When ScCu7O12 in Im-3 (+3% biaxial strain in the (110) plane, other dimensions held) is calculated with DFT (r2SCAN), the density of states within about 0.4 eV of the Fermi level is 0.415 states/eV per atom, the energy relative to the unstrained cell is 21.79 meV/atom and the mean in-plane stress, positive in tension is 12.19 GPa.
When Ag4La3SbO4S4 in I4mm is calculated with vdW-DF-cx (remark: doubtful: it includes the strain energy of another functional's geometry), the formation energy is -1.89 eV/atom.